{"formula": "rutile GeO2", "case": "Ir_Ge defect", "xc": "DD-RSH-CAM", "d_min(Ir–O), q = 0 [Å]": 1.94, "distance of the Ir atom from the lattice site, charge 0 [Å]": 0.01, "d_min(Ir–O), q = -1 [Å]": 2.00, "distance of the Ir atom from the lattice site, charge -1 [Å]": 0.00}
{"formula": "zircon-type O4SiZr", "case": "Ir_Si defect", "xc": "r2SCAN meta-GGA", "remark": "this charge state isn't settled", "d_min(Ir–O), q = -1 [Å]": 1.89, "distance of the Ir atom from the lattice site, charge -1 [Å]": 0.07, "d_min(Ir–O), q = -3 [Å]": 1.97, "distance of the Ir atom from the lattice site, charge -3 [Å]": 0.80}
{"formula": "orthorhombic Bi2O9SrTa2", "sg": "Cmc21, orthorhombic", "case": "Ir_Ta defect", "xc": "r2SCAN meta-GGA", "d_min(Ir–O), q = +4 [Å]": 1.82, "distance of the Ir atom from the lattice site, charge +4 [Å]": 0.08, "d_min(Ir–O), q = +3 [Å]": 1.82, "distance of the Ir atom from the lattice site, charge +3 [Å]": 0.09, "d_min(Ir–O), q = +2 [Å]": 1.84, "distance of the Ir atom from the lattice site, charge +2 [Å]": 0.09}